bare a-InGaZnO4, C atom (bonded to 3 H and C; C-C 1.53 Å; 0.3 Å below the adsorbate-free surface's top heavy atom) of intact adsorbed GaEt3, coverage 0.86 per nm²
functional: r2SCAN ΔSCF on r2SCAN+rVV10 geometries
remark: not checked against measurements; one small patch, and a learned potential made the glass; partly dissociated, with a bond stretched by over 18%; at best metastable, as a reacted form is lower
shift in carbon 1s binding energy from that of carbon bonded to 3 H and one C in gaseous triethylgallium (TEG): -0.03 eV
initial-state part of the C 1s shift (relative to C bonded to 3 H and C in gaseous GaEt3): 1.32 eV
final-state (screening) part of the C 1s shift (relative to C bonded to 3 H and C in gaseous GaEt3): -1.35 eV

hydrolysis of the Si–O bond in SiH(OH)2–OSiH3 (hydrogen silsesquioxane cluster model) in water, 3 further explicit waters, in pure water, associative path
functional: ωB97M-V/SMD//B3LYP-D4
remark: this method missed its lab check
relative Gibbs energy of the pre-reactive complex (25 °C, separated reactants as zero): 12.5 kJ/mol
G_rel of the intermediate (adduct, 25 °C, separated reactants as reference): 82.9 kJ/mol
ΔG of the product complex vs. separated reactants (25 °C): 22.8 kJ/mol

amorphous In-Ga-Zn oxide (In:Ga:Zn = 1:2:1), O atom (bonded to 3 Ga; 2.93 Å from the defect) at interstitial H (charge +1; as a hydroxyl; nearest metals Ga at 2.4 Å, In at 2.6 Å, In at 2.7 Å, In at 2.9 Å and In at 3.0 Å)
functional: HSE06 on r2SCAN geometries
remark: such values missed their lab check; a learned potential made the glass
¹⁷O quadrupolar coupling constant C_Q: 5.77 MHz

L12 LaSn3 [Pm-3m]
functional: RPBE
remark: the lattice has imaginary phonons at 295 K in one or more functionals
cell parameter a: 4.8644 angstrom
lab value: a = 4.782 Å (ordered Cu3Au type)

La-doped wurtzite GaN with La on 8.33% of cation sites, stress-free, one quasi-random Ga44La4N48 cell
functional: r2SCAN+rVV10
mean Bader charge on Ga atoms: 1.65 e
mean Bader charge on La atoms: 1.85 e
mean Bader charge on N atoms: -1.66 e

gaseous Cu(C7H10)(C5F7O2) (C7H10 has SMILES C=C(C)C#CCC, C5F7O2 has SMILES O=C(C(F)=C([O-])C(F)(F)F)C(F)(F)F), from the crystal with space group P21/c, 4 formula units per primitive cell
functional: rev-vdW-DF2
total dipole moment: 6.22 D
lowest harmonic vibrational frequency: 23 cm⁻¹
d_avg(Cu–O): 1.942 angstrom
d_avg(Cu–C): 1.942 angstrom

amorphous In-Ga-Zn oxide (In:Ga:Zn = 1:1:4), O atom (neighbours Ga at 1.87 Å (which has 4 O), Ga at 2.01 Å (5 O), Zn at 2.06 Å (4 O), Zn at 2.08 Å (4 O)), defect-free, quenched sample 2, 1 eV broadening, energy scale calibrated to ZnO's measured peak
functional: r2SCAN with a full core hole
remark: not checked against measurements; a learned potential made the glass
O K-edge absorption cross section at the 1st of 2 peaks: 1.26 Mb
peak absorption cross section at the oxygen K edge (2nd peak out of 2): 1.24 Mb

[CrCl2(H2O)3] in water, square pyramidal, quintet
functional: ωB97M-V/SMD//B3LYP-D4 with no outer waters
HOMO energy: -8.392 eV
E_LUMO (possibly a diffuse state): 0.399 eV
continuum solvation energy: -121.4 kJ/mol
magnitude of the dipole moment: 7.25 D